HfTa5W6 (C2/m), neutral oxygen interstitial, 24-atom cell, from the pure elements
functional: mBEEF
remark: doubtful: it includes the strain energy of another functional's geometry
defect formation energy: -3.24 eV

Ag5Al7 (Pm), neutral silver vacancy (site 2 of 5), 24-atom cell, Al-rich
functional: r2SCAN meta-GGA
defect formation energy: 0.61 eV

NiTa2S6, neutral sulfur vacancy (next to 1 Ni) in a sheet, 27-atom cell, from the pure elements
functional: AM05
remark: doubtful: it includes the strain energy of another functional's geometry
defect formation energy: 2.48 eV

A-site-ordered perovskite YCr4Cu3O12, neutral yttrium antisite on the copper site, 40-atom cell, from the pure elements
functional: r2SCAN meta-GGA
remark: doubtful
defect formation energy: -6.69 eV

CaRh4P3 (P4/mmm), neutral phosphorus antisite on the calcium site, 32-atom cell, from the pure elements
functional: r2SCAN meta-GGA
defect formation energy: 4.17 eV

In2Al2AsSb3 (P-4m2), neutral arsenic antisite on the antimony site (next to 4 In), 32-atom cell, from the pure elements
functional: HSE06 hybrid DFT
remark: doubtful: it includes the strain energy of another functional's geometry
defect formation energy: -0.30 eV

Nb6WAl (Pm-3), neutral W vacancy, 32-atom cell, from the pure elements
functional: r2SCAN meta-GGA
defect formation energy: 2.96 eV

RuRhAl2 (Fm-3m), neutral rhodium vacancy, 32-atom cell, from the pure elements
functional: SevenNet-l3i5 (machine-learned potential)
defect formation energy: 2.37 eV